We ran HSE12 on the (11-20) facet of BaNiO3 (P6_3mc, hexagonal) (11.2 Å thick layer) and found that its computed electronic band gap is 3.12 eV.

When GdNiAl (P-62m) is calculated with SevenNet-0 (machine-learned potential), the C44 is 30.10 GPa, the VRH Poisson's ratio is 0.389, the longitudinal sound velocity vl (polycrystalline) is 4.086 km/s, the transverse wave speed cT in a polycrystalline solid is 1.742 km/s and the ΘD (elastic) is 221.4 K.

When a S dopant on an O site (SO) (next to 4 La) in La2NbO5 (I4/m, tetragonal) (1 of 20 replaced) is calculated with WC, the computed largest gap near EF is 1.558 eV and the computed energy gap between occupied and unoccupied states is 1.558 eV.

When Cu substituting for Ni in Pt2NiZn (P4/mmm) (1 in 8) is calculated with GGA-PBEsol, the electronic density of states near the Fermi level (within about 0.4 eV) is 0.895 states/eV per atom, the spin polarization P close to the Fermi level is -11.52 %, the M_tot per cell is 4.178 μB and the maximum atom-resolved spin moment is 0.578 μB.

When a neutral Rh-site vacancy (VRh) in PdRh2Se4 (I4_1/amd, tetragonal) (vs. pure elements, 28 atoms/cell) is calculated with HSE (remark: doubtful: it includes the strain energy of another functional's geometry), the E_form is 3.41 eV.

We ran LDA on In substituting for Mg in Ca4MgAg5 (P4/mmm) (1 in 4) and found that its electronic density of states near the Fermi level (within about 0.4 eV) is 0.549 states/eV per atom.

When a neutral Ge vacancy (site 11 of 14) in SnGe14C (P3m1) (48-atom cell) is calculated with r2SCAN+SOC, the electronic density of states near the Fermi level (within about 0.4 eV) is 0.160 states/eV per atom.

We ran r²SCAN on Ca2Cu4SiGe (P-3m1, trigonal) and found that its formation energy per atom is -0.32 eV per atom.

When a F dopant on a N site (FN) in Hf3Zr6N (Cmc2_1, orthorhombic) (1 of 4 replaced) is calculated with TM, the electronic density of states near the Fermi level (within about 0.4 eV) is 0.823 states/eV per atom.

We ran SCAN on LiFeSn2O6 (R3, rhombohedral) and found that its net spin moment is 0.50 Bohr magnetons per atom.

We ran r²SCAN on Pb7S5Se2 (P-1) and found that its computed electronic band gap is 0.67 eV.

We ran PBEsol+D3 on Te substituting for S in BaS2 (C2/c) (1 in 16) (remark: doubtful: it includes the strain energy of another functional's geometry) and found that its substitutional energy is 1.24 eV.

When ordered K0.5Na0.5H (P4/mmm, tetragonal) is calculated with HSE06@PBE, the computed electronic band gap is 3.47 eV.

When the (10-10) facet of Y3PdAl3Si2 (P-62m, hexagonal) (5.9 Å thick layer) is calculated with GGA-PBEsol, the γ_surf is 1.44 J/m2.

When Cu2MnGeS4 (Fmm2, orthorhombic) is calculated with MACE-MPA-0 (machine-learned potential), the cell volume per atom is 19.3 Å³ per atom.

When the (001) facet of ScW (P4/nmm, tetragonal) (7.5 Å thick layer) is calculated with r²SCAN, the electronic density of states near the Fermi level (within about 0.2 eV) is 0.778 states/eV per atom.

We ran r2SCAN+SOC on Rh2Pd (P-3m1) and found that its computed electronic band gap is 0.00 eV.

When the (10-11) surface of LiSnAs (R-3m) (3.6 Å film) is calculated with LDA, the work function Φ is 3.83 eV.

We ran GGA-PBEsol on the (110) facet of ordered Ba0.25Sr0.75S (P4/mmm, tetragonal) (15.2 Å thick layer) and found that its ionisation energy is 4.35 eV.

When the (001) facet of β-OsP4 (P-1, triclinic) (18.7 Å thick layer) is calculated with r²SCAN, the γ_surf is 1.76 J/m2.

We ran r2SCAN+D3(BJ)-ATM+SOC on the (11-20) surface of MgZn3Se3Te (R3m) (8.2 Å film) (remark: doubtful: it includes the strain energy of another functional's geometry) and found that its γ_surf is 0.47 J/m2.

We ran PET-MAD-S 1.6 (machine-learned potential) on SrRhAuGa2 (P4/nmm) and found that its cell volume per atom is 20.2 Å³ per atom.

When a neutral P-on-N antisite (site 2 of 4) in GaAl5N4P2 (P3m1) (36-atom cell) is calculated with M05, the computed largest gap near EF is 1.449 eV and the computed energy gap between occupied and unoccupied states is 1.449 eV.

We ran GGA-PBEsol on TaNb7Ru (Imm2, orthorhombic) and found that its cell volume per atom is 16.9 Å³ per atom.